Relaxed structures from a DFT study of Ti on Si's site near the interface of pseudomorphic Si0.75Ge0.25 on Si(001)

They can include metastable forms and reference structures, such as a clean host or a free molecule. Learned potentials proposed many of the starting structures, and made any amorphous part.

A periodic cell (Ge30Si209Ti, charge -1, net moment 1 μB), relaxed in r2SCAN:
240
Lattice="12.174 0 0 0 12.174 0 0 0 32.9198" pbc="T T T"
Si 7.914 0.603 0.692
Si 11.564 1.86 0.696
Si 3.036 3.038 0.714
Si 6.678 4.291 0.693
Ge 10.343 5.482 0.716
Si 1.829 6.69 0.713
Si 5.467 7.931 0.71
Ge 9.12 9.14 0.717
Ge 0.627 10.314 0.694
Si 4.267 11.571 0.718
Ge 0.011 0.032 2.09
Si 3.656 1.222 2.084
Ge 7.307 2.449 2.086
Si 10.97 3.643 2.106
Si 2.406 4.858 2.066
Si 6.103 6.115 2.059
Si 9.749 7.316 2.122
Si 1.229 8.487 2.112
Si 4.852 9.746 2.091
Si 8.472 10.984 2.092
Ge 4.245 5.51 3.445
Si 7.906 6.724 3.439
Si 1.859 0.621 3.471
Si 5.464 1.81 3.465
Si 9.161 3.045 3.473
Si 0.601 4.287 3.466
Si 11.578 7.905 3.479
Si 3.035 9.149 3.473
Si 6.664 10.367 3.462
Ge 10.305 11.579 3.5
Si 6.081 0.017 4.843
Si 3.607 7.333 4.848
Si 7.286 8.532 4.792
Si 10.971 9.721 4.833
Si 2.459 10.988 4.832
Si 9.718 1.262 4.888
Ge 1.206 2.446 4.873
Ge 4.865 3.64 4.88
Ge 8.528 4.892 4.851
Si 0.003 6.092 4.863
Si 7.882 0.672 6.215
Si 10.375 5.481 6.25
Si 1.819 6.703 6.236
Ge 5.473 7.904 6.212
Ge 9.123 9.106 6.198
Ge 0.612 10.383 6.234
Si 4.253 11.635 6.208
Si 11.528 1.84 6.271
Si 3.025 3.068 6.287
Si 6.704 4.274 6.263
Si 3.651 1.248 7.627
Si 7.298 2.465 7.623
Si 10.946 3.665 7.636
Si 2.424 4.897 7.631
Si 6.076 6.073 7.628
Si 9.709 7.272 7.606
Si 1.209 8.519 7.602
Ge 4.875 9.807 7.609
Ge 8.535 11.012 7.599
Si 12.158 0.045 7.651
Si 1.819 0.659 8.986
Si 5.47 1.893 8.986
Si 9.117 3.056 9.004
Si 0.601 4.277 8.996
Si 4.262 5.453 8.994
Si 7.904 6.668 8.974
Ge 11.529 7.952 8.992
Ge 3.005 9.179 9.028
Si 6.708 10.411 8.986
Si 10.351 11.607 9.033
Ge 7.351 8.565 10.336
Ge 6.115 0.07 10.379
Si 9.704 1.241 10.391
Si 1.237 2.472 10.363
Si 4.859 3.67 10.402
Si 8.47 4.865 10.363
Si 12.127 6.088 10.351
Ge 3.665 7.278 10.405
Si 10.93 9.791 10.412
Si 2.374 11.034 10.385
Si 1.73 6.653 11.733
Si 7.917 0.676 11.826
Ge 11.577 1.813 11.754
Si 3.005 3.122 11.758
Si 6.667 4.337 11.769
Ge 10.296 5.514 11.76
Si 5.591 7.902 11.777
Si 9.135 9.183 11.809
Si 0.595 10.364 11.752
Ge 4.219 11.651 11.77
Si 1.239 8.561 13.108
Si 3.602 1.326 13.169
Si 7.271 2.528 13.152
Ge 10.952 3.664 13.2
Si 2.512 4.909 13.206
Si 6.018 6.07 13.224
Si 9.694 7.346 13.166
Ge 4.869 9.782 13.176
Si 8.502 11 13.174
Si 0 12.144 13.168
Ti 3.681 7.126 13.371
Si 1.825 0.591 14.516
Si 9.071 3.101 14.549
Si 0.672 4.266 14.504
Si 7.875 6.721 14.519
Ge 11.581 7.934 14.518
Si 10.345 11.564 14.528
Ge 5.382 2.1 14.596
Si 3.017 9.109 14.614
Si 6.695 10.421 14.583
Si 3.939 6.464 15.79
Si 6.036 0.112 15.91
Ge 9.711 1.238 15.914
Ge 1.245 2.433 15.932
Si 8.498 4.915 15.931
Ge 0.061 6.055 15.942
Si 7.279 8.531 15.913
Si 10.943 9.761 15.919
Si 2.423 10.96 15.912
Si 4.764 4.037 16.073
Si 2.004 6.582 17.239
Si 5.453 7.744 17.198
Si 7.871 0.595 17.302
Si 11.566 1.817 17.313
Si 6.716 4.267 17.344
Si 10.344 5.456 17.289
Si 9.121 9.112 17.268
Si 0.614 10.316 17.277
Si 4.266 11.529 17.271
Si 3.083 3.033 17.359
Si 9.756 7.291 18.639
Si 1.299 8.446 18.569
Si 4.865 9.63 18.556
Si 8.51 10.93 18.634
Si 0.004 12.145 18.647
Si 3.66 1.168 18.658
Si 7.315 2.42 18.667
Si 10.953 3.639 18.667
Si 2.416 4.818 18.723
Si 6.149 6.083 18.705
Si 1.827 0.58 20.014
Si 5.484 1.797 20.015
Si 9.138 3.017 20.028
Si 4.283 5.454 20.02
Si 7.959 6.687 20.048
Si 11.619 7.881 19.954
Si 3.062 9.102 19.98
Si 6.675 10.286 19.959
Si 10.345 11.538 19.996
Si 0.591 4.23 20.055
Si 10.982 9.704 21.336
Si 6.09 12.123 21.343
Si 9.75 1.185 21.374
Si 1.215 2.398 21.387
Si 4.88 3.627 21.378
Si 8.543 4.846 21.39
Si 0.001 6.077 21.377
Si 3.664 7.285 21.364
Si 7.318 8.511 21.376
Si 2.445 10.922 21.356
Si 7.914 0.57 22.715
Si 11.569 1.793 22.745
Si 3.048 3.022 22.733
Si 6.706 4.237 22.736
Si 10.361 5.463 22.747
Si 1.836 6.682 22.727
Si 5.487 7.896 22.728
Si 9.154 9.116 22.719
Si 0.617 10.322 22.718
Si 4.268 11.54 22.719
Si 3.66 1.194 24.086
Si 7.312 2.403 24.082
Si 10.969 3.631 24.097
Si 2.439 4.853 24.088
Si 6.093 6.069 24.09
Si 9.742 7.291 24.094
Si 1.222 8.504 24.09
Si 4.877 9.721 24.088
Si 8.54 10.936 24.088
Si 0.009 12.143 24.094
Si 1.834 0.592 25.45
Si 5.485 1.806 25.446
Si 9.135 3.022 25.447
Si 4.265 5.464 25.448
Si 3.048 9.119 25.448
Si 6.705 10.331 25.445
Si 0.618 4.247 25.455
Si 7.916 6.682 25.452
Si 11.569 7.9 25.453
Si 10.356 11.549 25.457
Si 9.747 1.205 26.816
Si 1.226 2.421 26.812
Si 4.875 3.636 26.805
Si 8.523 4.851 26.808
Si 0.002 6.074 26.813
Si 3.655 7.292 26.806
Si 7.309 8.508 26.812
Si 10.961 9.725 26.817
Si 2.442 10.945 26.812
Si 6.094 12.158 26.808
Si 7.915 0.599 28.172
Si 11.573 1.822 28.176
Si 3.052 3.035 28.171
Si 6.695 4.248 28.17
Si 10.346 5.464 28.17
Si 1.83 6.691 28.17
Si 5.48 7.902 28.166
Si 9.132 9.123 28.175
Si 0.615 10.341 28.172
Si 4.266 11.557 28.172
Si 3.658 1.213 29.536
Si 7.302 2.424 29.535
Si 10.96 3.647 29.541
Si 2.44 4.866 29.529
Si 6.081 6.076 29.529
Si 9.735 7.292 29.528
Si 1.224 8.518 29.532
Si 4.875 9.728 29.526
Si 8.524 10.953 29.536
Si 0.009 12.169 29.532
Si 1.831 0.608 30.896
Si 5.477 1.825 30.905
Si 9.126 3.037 30.895
Si 0.618 4.264 30.894
Si 4.257 5.478 30.9
Si 7.902 6.693 30.887
Si 11.564 7.906 30.88
Si 3.054 9.124 30.892
Si 6.693 10.347 30.892
Si 10.353 11.572 30.89
Si 8.495 4.866 32.242
Si 0.02 6.098 32.248
Si 7.276 8.514 32.246
Si 10.954 9.735 32.224
Si 2.473 10.96 32.244
Si 9.743 1.219 32.263
Si 1.221 2.438 32.257
Si 4.857 3.653 32.266
Si 3.65 7.304 32.269
Si 6.087 12.17 32.263

A periodic cell (Ge30Si209Ti, charge -1, net moment 1 μB), relaxed in r2SCAN:
240
Lattice="12.174 0 0 0 12.174 0 0 0 32.9198" pbc="T T T"
Si 7.91 0.598 0.689
Si 11.56 1.854 0.695
Si 3.035 3.034 0.711
Si 6.675 4.283 0.692
Ge 10.339 5.472 0.715
Si 1.826 6.684 0.71
Si 5.466 7.924 0.706
Ge 9.118 9.133 0.714
Ge 0.624 10.31 0.692
Si 4.264 11.565 0.712
Ge 0.007 0.026 2.089
Si 3.657 1.216 2.078
Ge 7.302 2.439 2.085
Si 10.963 3.632 2.107
Si 2.402 4.851 2.063
Si 6.098 6.105 2.055
Si 9.741 7.304 2.118
Si 1.224 8.48 2.106
Si 4.848 9.738 2.081
Si 8.469 10.976 2.085
Ge 4.243 5.497 3.44
Si 7.9 6.707 3.438
Si 1.862 0.612 3.461
Si 5.462 1.794 3.466
Si 9.154 3.03 3.475
Si 0.599 4.274 3.46
Si 11.572 7.89 3.469
Si 3.034 9.135 3.462
Si 6.661 10.353 3.451
Ge 10.299 11.57 3.496
Si 3.603 7.32 4.84
Si 7.273 8.517 4.78
Si 10.962 9.704 4.817
Si 2.465 10.977 4.817
Si 6.083 12.168 4.839
Si 9.707 1.246 4.894
Ge 1.208 2.431 4.864
Ge 4.862 3.625 4.877
Ge 8.519 4.874 4.854
Si 12.172 6.077 4.854
Si 7.873 0.645 6.227
Si 10.371 5.467 6.243
Si 1.816 6.681 6.224
Ge 5.464 7.889 6.208
Ge 9.11 9.089 6.177
Ge 0.615 10.36 6.197
Si 4.261 11.6 6.204
Si 11.53 1.821 6.259
Si 3.026 3.043 6.283
Si 6.694 4.253 6.268
Si 12.158 0.007 7.615
Si 3.664 1.215 7.61
Si 7.277 2.44 7.634
Si 10.953 3.647 7.622
Si 2.422 4.872 7.621
Si 6.065 6.058 7.624
Si 9.69 7.262 7.585
Si 1.211 8.509 7.571
Ge 4.867 9.775 7.625
Ge 8.524 10.974 7.604
Si 1.836 0.575 8.935
Ge 11.52 7.962 8.936
Si 5.449 1.862 9.017
Si 9.121 3.031 8.978
Si 0.603 4.263 8.991
Si 4.25 5.438 8.994
Si 7.889 6.669 8.96
Ge 2.992 9.112 9.036
Si 6.705 10.367 9.009
Si 10.365 11.567 9.008
Si 9.708 1.201 10.342
Si 1.251 2.386 10.278
Si 8.454 4.843 10.312
Si 12.15 6.132 10.295
Ge 6.112 0.033 10.401
Si 4.843 3.669 10.426
Ge 7.294 8.513 10.378
Si 10.944 9.767 10.409
Si 2.381 10.978 10.384
Ge 3.655 7.224 10.455
Ge 11.603 1.744 11.672
Ge 10.288 5.553 11.653
Si 7.957 0.646 11.804
Si 2.962 3.032 11.76
Si 6.699 4.302 11.768
Si 1.714 6.656 11.78
Si 5.519 7.833 11.829
Si 9.129 9.161 11.779
Si 0.609 10.33 11.774
Ge 4.219 11.579 11.789
Si 1.466 4.552 12.841
Ge 11.212 3.747 12.988
Si 7.437 2.521 13.129
Si 9.687 7.331 13.138
Si 1.242 8.519 13.149
Si 3.658 1.268 13.174
Si 6.02 6.025 13.232
Ge 4.87 9.689 13.195
Si 8.538 10.979 13.16
Si 0.036 12.139 13.162
Ti 3.708 5.256 14.099
Si 1.861 0.585 14.532
Si 9.309 3.156 14.508
Si 7.885 6.695 14.508
Ge 11.552 7.928 14.514
Si 10.376 11.562 14.522
Ge 5.539 1.925 14.553
Si 3.034 9.046 14.595
Si 6.729 10.365 14.552
Si 1.597 4.557 15.19
Si 6.09 0.007 15.91
Ge 9.765 1.253 15.896
Si 4.781 3.792 15.902
Si 8.545 4.904 15.895
Si 3.631 7.139 15.867
Si 7.302 8.514 15.898
Si 10.953 9.765 15.928
Si 2.441 10.926 15.9
Ge 1.292 2.368 16.02
Ge 0.032 6.127 16.023
Si 6.683 4.263 17.224
Si 5.443 7.883 17.217
Si 7.899 0.62 17.28
Si 11.573 1.831 17.347
Si 10.325 5.476 17.322
Si 9.123 9.13 17.273
Si 0.615 10.358 17.289
Si 4.265 11.553 17.275
Si 3.158 2.979 17.395
Si 1.879 6.79 17.393
Si 7.3 2.457 18.626
Si 6.105 6.091 18.61
Si 4.877 9.711 18.614
Si 8.525 10.962 18.636
Si 3.697 1.159 18.727
Si 10.958 3.662 18.681
Si 2.453 4.866 18.658
Si 9.743 7.321 18.659
Si 1.224 8.579 18.723
Si 0.01 12.168 18.672
Si 1.837 0.591 20.042
Si 5.521 1.812 20.04
Si 9.121 3.042 20.012
Si 0.628 4.27 20.02
Si 4.286 5.479 20
Si 7.909 6.705 20.002
Si 11.56 7.931 20.034
Si 3.071 9.162 20.037
Si 6.694 10.343 19.99
Si 10.348 11.558 20.015
Si 9.741 1.215 21.372
Si 1.224 2.436 21.377
Si 4.884 3.654 21.37
Si 8.521 4.876 21.365
Si 0.005 6.093 21.377
Si 3.667 7.306 21.365
Si 7.304 8.527 21.367
Si 10.946 9.743 21.395
Si 2.45 10.961 21.412
Si 6.117 12.16 21.386
Si 7.931 0.597 22.748
Si 11.569 1.825 22.732
Si 3.054 3.048 22.73
Si 6.704 4.263 22.735
Si 10.35 5.479 22.729
Si 1.837 6.701 22.729
Si 5.483 7.918 22.733
Si 9.122 9.132 22.745
Si 0.61 10.343 22.747
Si 4.28 11.578 22.75
Si 0.003 0.002 24.098
Si 3.662 1.229 24.101
Si 7.312 2.433 24.093
Si 10.958 3.652 24.091
Si 2.44 4.873 24.089
Si 6.093 6.09 24.093
Si 9.739 7.301 24.094
Si 1.22 8.517 24.1
Si 4.876 9.742 24.099
Si 8.528 10.953 24.113
Si 0.612 4.263 25.449
Si 1.831 0.614 25.453
Si 5.486 1.832 25.458
Si 9.134 3.041 25.454
Si 4.264 5.481 25.45
Si 7.916 6.693 25.457
Si 11.565 7.909 25.456
Si 3.046 9.134 25.454
Si 6.697 10.348 25.464
Si 10.356 11.564 25.465
Si 6.085 0.002 26.818
Si 9.741 1.218 26.82
Si 1.219 2.439 26.814
Si 4.873 3.656 26.814
Si 8.521 4.864 26.816
Si -0.001 6.084 26.816
Si 3.653 7.306 26.81
Si 7.309 8.519 26.817
Si 10.962 9.735 26.819
Si 2.437 10.961 26.813
Si 7.911 0.609 28.176
Si 11.569 1.831 28.177
Si 3.046 3.047 28.172
Si 6.694 4.259 28.177
Si 10.346 5.472 28.175
Si 1.828 6.698 28.171
Si 5.479 7.91 28.17
Si 9.133 9.131 28.177
Si 0.614 10.349 28.174
Si 4.258 11.568 28.177
Si 0.004 0.001 29.532
Si 3.65 1.222 29.537
Si 7.297 2.431 29.538
Si 10.955 3.652 29.543
Si 2.436 4.873 29.531
Si 6.079 6.084 29.533
Si 9.734 7.299 29.531
Si 1.222 8.523 29.533
Si 4.871 9.735 29.526
Si 8.521 10.959 29.536
Si 1.825 0.611 30.896
Si 5.472 1.827 30.904
Si 9.123 3.038 30.896
Si 0.615 4.265 30.895
Si 4.255 5.48 30.9
Si 7.902 6.695 30.889
Si 11.563 7.907 30.881
Si 3.052 9.125 30.892
Si 6.69 10.348 30.89
Si 10.35 11.573 30.89
Si 8.491 4.863 32.242
Si 0.016 6.096 32.249
Si 7.273 8.514 32.244
Si 10.95 9.734 32.223
Si 2.467 10.961 32.241
Si 9.739 1.217 32.263
Si 1.216 2.438 32.258
Si 4.854 3.653 32.265
Si 3.647 7.303 32.268
Si 6.083 12.169 32.259

A periodic cell (Ge30Si209Ti, charge +2), relaxed in HSE06:
240
Lattice="12.174 0 0 0 12.174 0 0 0 32.9198" pbc="T T T"
Si 7.911 0.597 0.681
Si 11.56 1.853 0.687
Si 3.034 3.029 0.707
Si 6.676 4.286 0.683
Ge 10.34 5.471 0.71
Si 1.826 6.681 0.704
Si 5.466 7.925 0.701
Ge 9.117 9.133 0.708
Ge 0.627 10.305 0.685
Si 4.267 11.563 0.71
Si 6.101 6.107 2.047
Ge 0.007 0.022 2.081
Si 3.654 1.212 2.075
Ge 7.305 2.44 2.076
Si 10.963 3.627 2.102
Si 2.399 4.846 2.055
Si 9.747 7.306 2.114
Si 1.225 8.475 2.103
Si 4.851 9.736 2.081
Si 8.465 10.977 2.08
Ge 4.242 5.494 3.429
Si 7.906 6.707 3.427
Si 1.859 0.607 3.461
Si 5.464 1.792 3.454
Si 9.157 3.022 3.473
Si 0.595 4.272 3.454
Si 11.575 7.89 3.47
Si 3.034 9.133 3.458
Si 6.663 10.351 3.453
Ge 10.298 11.566 3.49
Ge 8.525 4.875 4.844
Si 12.17 6.073 4.85
Si 3.6 7.315 4.83
Si 7.286 8.512 4.777
Si 10.966 9.705 4.819
Si 2.46 10.97 4.815
Si 6.081 12.172 4.832
Si 9.71 1.237 4.893
Ge 1.2 2.43 4.863
Ge 4.86 3.622 4.867
Si 7.875 0.633 6.221
Si 10.373 5.459 6.245
Si 1.813 6.679 6.216
Ge 5.471 7.88 6.191
Ge 9.124 9.072 6.192
Ge 0.61 10.367 6.212
Si 4.253 11.613 6.191
Si 11.524 1.819 6.266
Si 3.022 3.044 6.276
Si 6.7 4.246 6.252
Si 12.163 0.022 7.638
Si 3.646 1.219 7.609
Si 7.292 2.434 7.612
Si 10.948 3.648 7.631
Si 2.417 4.873 7.611
Si 6.067 6.045 7.609
Si 9.712 7.243 7.611
Si 1.195 8.495 7.569
Ge 4.87 9.78 7.586
Ge 8.53 10.961 7.611
Si 1.826 0.624 8.978
Si 5.467 1.844 8.968
Si 9.116 3.017 8.987
Si 0.604 4.262 8.99
Si 4.252 5.439 8.972
Si 7.883 6.639 8.965
Ge 11.541 7.917 8.995
Ge 2.989 9.149 8.987
Si 6.689 10.35 8.999
Si 10.367 11.565 9.019
Si 1.255 2.452 10.34
Si 8.481 4.842 10.338
Ge 6.109 0.025 10.375
Si 9.721 1.203 10.358
Si 4.843 3.636 10.36
Si 0.023 6.075 10.366
Ge 3.627 7.258 10.382
Ge 7.315 8.488 10.375
Si 10.943 9.756 10.411
Si 2.364 10.986 10.368
Ge 11.602 1.769 11.718
Si 6.665 4.209 11.742
Ge 10.308 5.525 11.715
Si 7.949 0.62 11.783
Si 3.033 3.056 11.755
Si 1.789 6.665 11.794
Si 5.433 7.893 11.799
Si 9.121 9.161 11.788
Si 0.599 10.339 11.768
Ge 4.208 11.584 11.756
Si 6.255 6.113 13.024
Si 3.618 1.252 13.141
Si 7.331 2.437 13.135
Ge 10.91 3.636 13.111
Si 2.558 4.904 13.128
Si 9.671 7.331 13.136
Si 1.234 8.522 13.116
Ge 4.862 9.733 13.202
Si 8.525 10.973 13.158
Si 0.01 12.129 13.165
Si 1.841 0.572 14.505
Ge 5.477 1.834 14.534
Si 0.609 4.245 14.461
Ge 11.542 7.956 14.507
Si 10.355 11.553 14.517
Si 9.097 3.068 14.552
Si 7.887 6.699 14.589
Si 3 9.105 14.565
Si 6.73 10.366 14.555
Ti 2.815 5.001 15.622
Ge 9.731 1.216 15.915
Ge 1.234 2.409 15.918
Si 4.952 3.758 15.855
Si 8.524 4.873 15.927
Ge 0.006 6.08 15.929
Si 3.737 7.294 15.857
Si 7.304 8.547 15.925
Si 10.939 9.776 15.932
Si 2.436 10.952 15.905
Si 6.099 12.16 15.931
Si 7.891 0.599 17.316
Si 11.557 1.84 17.334
Si 3.127 3.018 17.331
Si 6.711 4.273 17.309
Si 10.329 5.458 17.323
Si 1.866 6.76 17.346
Si 5.485 7.927 17.291
Si 9.132 9.136 17.291
Si 0.607 10.376 17.268
Si 4.267 11.548 17.265
Si 0.009 0.004 18.663
Si 3.696 1.172 18.679
Si 7.315 2.438 18.66
Si 10.948 3.653 18.684
Si 2.46 4.875 18.675
Si 6.105 6.105 18.652
Si 9.747 7.314 18.652
Si 1.218 8.589 18.681
Si 4.882 9.748 18.655
Si 8.522 10.953 18.664
Si 1.832 0.618 20.018
Si 5.503 1.836 20.032
Si 9.126 3.041 20.037
Si 0.61 4.266 20.018
Si 4.291 5.491 20.024
Si 7.924 6.705 20.02
Si 11.569 7.914 20.017
Si 3.068 9.144 20.025
Si 6.702 10.35 20.025
Si 10.351 11.568 20.017
Si 6.098 0.001 21.386
Si 9.745 1.214 21.386
Si 1.23 2.442 21.378
Si 4.877 3.658 21.385
Si 8.526 4.877 21.381
Si 0.015 6.096 21.378
Si 3.659 7.311 21.383
Si 7.312 8.526 21.383
Si 10.964 9.746 21.378
Si 2.446 10.966 21.383
Si 7.921 0.609 22.745
Si 11.573 1.831 22.736
Si 3.05 3.051 22.741
Si 6.703 4.266 22.743
Si 10.357 5.481 22.734
Si 1.835 6.703 22.742
Si 5.487 7.916 22.74
Si 9.139 9.134 22.739
Si 0.616 10.354 22.736
Si 4.271 11.572 22.742
Si 0.006 0.006 24.097
Si 3.656 1.223 24.099
Si 7.31 2.437 24.099
Si 10.963 3.656 24.096
Si 2.439 4.875 24.1
Si 6.091 6.09 24.101
Si 9.748 7.306 24.096
Si 1.223 8.529 24.098
Si 4.875 9.742 24.098
Si 8.529 10.957 24.102
Si 1.83 0.614 25.457
Si 5.483 1.828 25.456
Si 9.136 3.045 25.455
Si 0.612 4.266 25.457
Si 4.265 5.481 25.457
Si 7.921 6.696 25.455
Si 11.57 7.917 25.456
Si 3.049 9.136 25.455
Si 6.7 10.348 25.457
Si 10.354 11.57 25.458
Si 6.087 0 26.814
Si 9.742 1.221 26.818
Si 1.22 2.44 26.816
Si 4.872 3.652 26.813
Si 8.523 4.868 26.815
Si 0.001 6.09 26.817
Si 3.654 7.307 26.811
Si 7.31 8.521 26.813
Si 10.96 9.742 26.815
Si 2.438 10.961 26.814
Si 7.912 0.609 28.172
Si 11.569 1.831 28.176
Si 3.047 3.046 28.173
Si 6.695 4.258 28.173
Si 10.347 5.476 28.172
Si 1.829 6.7 28.172
Si 5.481 7.91 28.167
Si 9.133 9.134 28.173
Si 0.614 10.35 28.171
Si 4.261 11.568 28.175
Si 0.005 0.002 29.529
Si 3.652 1.221 29.535
Si 7.298 2.431 29.534
Si 10.956 3.654 29.539
Si 2.437 4.873 29.529
Si 6.078 6.083 29.529
Si 9.733 7.301 29.526
Si 1.221 8.525 29.531
Si 4.873 9.735 29.523
Si 8.521 10.96 29.532
Si 1.827 0.609 30.893
Si 5.473 1.827 30.901
Si 9.123 3.038 30.891
Si 0.616 4.264 30.89
Si 4.255 5.479 30.898
Si 7.901 6.696 30.881
Si 11.563 7.907 30.876
Si 3.054 9.124 30.887
Si 6.69 10.349 30.886
Si 10.351 11.573 30.884
Si 8.491 4.864 32.234
Si 0.017 6.096 32.243
Si 7.271 8.513 32.238
Si 10.95 9.734 32.215
Si 2.473 10.959 32.236
Si 9.74 1.217 32.256
Si 1.217 2.436 32.252
Si 4.853 3.652 32.261
Si 3.647 7.302 32.264
Si 6.083 12.169 32.255
